Calculated properties

With SevenNet-l3i5 (machine-learned potential), we obtain for rhombohedral NaRuF6 (space group R-3) (remark: doubtful: it relaxed to a cell whose proportions differ from the given one's by over 8%) a C44 of 10.95 GPa, a Poisson's ratio (Hill) of 0.002, a polycrystalline longitudinal elastic wave velocity v_l of 2.147 km/s, a transverse acoustic velocity v_T in polycrystalline form of 1.517 km/s and a Θ_D (elastic) of 190.2 K.

With PET-OMAD-S (machine-learned potential), we obtain for tetragonal Al2SbBi (space group I-42d) a C44 of 34.41 GPa, a Poisson's ratio (Hill) of 0.262, a polycrystalline longitudinal elastic wave velocity v_l of 3.933 km/s, a transverse acoustic velocity v_T in polycrystalline form of 2.235 km/s and a Θ_D (elastic) of 236.8 K.

With PET-MAD-S 1.6 (machine-learned potential), we obtain for rhombohedral CGeSi8 (space group R3m) a C44 of 55.94 GPa, a Poisson's ratio (Hill) of 0.248, an empirically estimated Vickers hardness of 8.862 GPa, a polycrystalline longitudinal elastic wave velocity v_l of 7.910 km/s, a transverse acoustic velocity v_T in polycrystalline form of 4.580 km/s and a Θ_D (elastic) of 573.7 K.

Calculations on trigonal Ba2SeH2 (space group P-3m1) with MACE-MPA-0 (machine-learned potential) yield a C44 of 22.87 GPa, a Poisson's ratio (Hill) of 0.246, a polycrystalline longitudinal elastic wave velocity v_l of 3.842 km/s, a transverse acoustic velocity v_T in polycrystalline form of 2.229 km/s and a Θ_D (elastic) of 243.5 K.